crystal & system & theory & remark & result \\
\hline
ZnO & In atom occupying a Zn lattice site adjacent to the Zn vacancy, charge state -1 & r2SCAN & - & QTAIM charge of a single Zn atom 3.5 Å away from the defect centre 1.27 e; QTAIM charge of a single Zn atom 3.6 Å away from the defect centre 1.27 e; average Bader charge of 2 Zn atoms 4.2 Å from the defect center 1.27 e; average Bader charge of 2 Zn atoms 4.4 Å from the defect center 1.27 e \\
bare a-InGaZnO4 & surface Zn atom (bonded to 3 O, and to I of the adsorbate; 0.9 Å below the adsorbate-free surface's top heavy atom; one of 3 alike) beside reacted SiH2I2 (split into H2ISi (on O) and I (on Zn)), coverage 0.86 × 10¹⁴ cm⁻² & r2SCAN on r2SCAN+rVV10 geometries & one small patch, and a learned potential made the glass; other products may be lower & ground-state Bader charge of Zn 1.24 e; atoms-in-molecules (AIM) charge on Zn with the core vacancy present and its charge counted 1.79 e; initial-state ΔBE(Zn 2p3/2) range across like atoms (max − min) 0.06 eV \\